When a Ga atom (with a share of the trapped electrons; neighbours O at 1.90, 1.96 and 1.96 Å; nearest metal Ga at 2.48 Å; 2.41 Å from the defect) at interstitial H (charge -1; as a hydroxyl; nearest metals Ga at 2.4 Å, Ga at 2.5 Å, In at 2.6 Å, Ga at 3.0 Å and Ga at 3.1 Å) in amorphous In-Ga oxide (In:Ga = 1:5) is calculated with LAK on r²SCAN geometries (remark: such values missed their lab check; a learned potential made the glass; metals trap two of the electrons, and in HSE06 such forms are almost never as stable as charge +1), the nuclear quadrupole coupling constant C_Q of ⁷¹Ga is -30.3 MHz and the quadrupole asymmetry parameter η is 0.42. We ran ωB97M-V/C-PCM//B3LYP-D4 on low-k OSG Si-O scission by HF with H$_{3}$PO$_{4}$ (aqueous, cluster model Si(CH$_{3}$)$_{2}$(OH)-OSiH$_{3}$) (3 extra explicit H2O, [preassociated etchant] = 1 M, associative mechanism) (remark: this method missed its lab check) and found that its Gibbs free energy barrier at 25 °C (largest rise from the reactants or any preceding minimum) is 83.0 kJ mol⁻¹ and its log10(k$_{Eyring}$/s⁻¹) per bond at 25 °C with 1 mol/L pre-associated etchant is -1.7. We ran DFT-HSE06 on a vacancy on the O sublattice complexed with Sc substituting for Zr in monoclinic zirconia in P2$_{1}$/c (charge 0, spin 1/2, on the O site with 3 Zr at a mean 2.09 Å, about C1 symmetry, nucleus: Zr with 7 O at 2.06 to 2.27 Å, 3.4 Å from the atom with the most spin) (remark: not checked against measurements) and found that its quadrupolar coupling constant of ⁹¹Zr is -27.1 MHz and its η is 0.28. We ran DFT-r2SCAN on Sc segregant at the Al-terminated Mo(110)/α-Al$_{2}$O$_{3}$(0001) coincidence interface (most stable solute position, Γ = 1/0.77 atoms/nm², 11:4 interface supercell, twisted by 7.1°, Al$_{2}$O$_{3}$ lattice strained 2.4% and -3.9%) (remark: an idealized interface, with no sites tried inside the Al2O3) and found that its minimum Sc-O distance from the solute is 1.95 Å, its Bader charge on the Sc solute atom is 1.80 e and its Voronoi volume of the Sc solute is 14.2 Å³.